Simulation summary

the reaction SiClF3* → SiF3* + Cl* on Si-terminated TaSi2(10-12)
functional: harmonic transition-state theory on RPBE//rev-vdW-DF2
remark: the reactant is unbound in this method, so this means little
log10 of the forward rate constant in s⁻¹ (200 °C): 4.2
log10 of the forward rate constant in s⁻¹ (300 °C): 5.6
log10 of the forward rate constant in s⁻¹ (400 °C): 6.5